Calculated properties

We ran HSE06 on the V_{Al} defect in defect chalcopyrite Al₂HgSe₄ (2b site (0, 0, 0.5)) (remark: further charges may be stable) and found that its (3+/2+) triple donor level above the valence band is 0.71 eV, its (3+/2+) triple donor level below the conduction band is 1.70 eV, its (2+/+) double donor level above the valence band is 0.85 eV, its (2+/+) double donor level below the conduction band is 1.56 eV, its (+/-) transition level above the valence band is 1.43 eV and its (+/-) transition level below the conduction band is 0.98 eV.
We ran r2SCAN on the (011) facet of Mn₂WB₄ (Immm, no. 71) (B termination above B and Mn) and found that its specific surface energy is 2.8 J/m².
When the Si_{As} defect in RbGe₃As₃ (Pnma, no. 62) (Wyckoff 4c, x = 0.04, y = 0.25, z = 0.87, in the chemical potential limit that most favors the defect) is calculated with r2SCAN+rVV10 with HSE06 band edges, the formation energy with the Fermi level at midgap is 0.76 eV.
When the Hf_{Ga}–S_{O} pair in β-gallia (C2/m, no. 12) is calculated with HSE06 (remark: shallow levels aren't counted), the lowest stable net charge is 1 e.
We ran r2SCAN on a randomly mixed alloy of Al₀.₆₃₃Ru₀.₃₆₇P (F4̄3m, no. 216) and found that its heat of mixing is 185.8 meV per atom, its interaction parameter Ω is 1.600 eV per shared site, its calculated density is 3.63 g/cm³ and its volume expansion relative to Vegard's rule is 0.7 %.
When the Nb_{Sn} defect in tin niobate (SnNb₂O₆) (C2/c, no. 15) is calculated with r2SCAN with HSE06 band edges (remark: further charges may be stable), the PL FWHM (300 K, electron capture, initial charge +3) is 0.52 eV.
When the (110) facet of Sc₅Sb₄Te (I4/m, no. 87) (half a layer of ScTe termination above ScSb) is calculated with r2SCAN+rVV10, the scalar surface stress ½ Tr f (positive if tensile) is 1.0 N/m.
We ran r2SCAN with HSE06 band edges on the Mo_{Mg} defect in MoMgBa₂O₆ (Fm3̄m, no. 225) (remark: further charges may be stable) and found that its number of unpaired electrons (q = +4) is 0.00 and its number of unpaired electrons (q = +3) is 1.